Formula  Symmetry  Case  Method  Result
TeSe  P1  F(Se) defect, site at 0.5 0.23 0.68, multiplicity 1, Wyckoff letter a  r2SCAN+rVV10 with HSE06 band edges  transition level above valence band (+1/0) 0.45 eV; transition level below conduction band (+1/0) 0.57 eV; transition level above valence band (0/-1) 0.53 eV; transition level below conduction band (0/-1) 0.48 eV
AgIn₂AsS₂  I4̄m2  Mn(In) defect  r2SCAN+rVV10 with HSE06 band edges  transition level above valence band (0/-1) 0.53 eV; transition level below conduction band (0/-1) 0.26 eV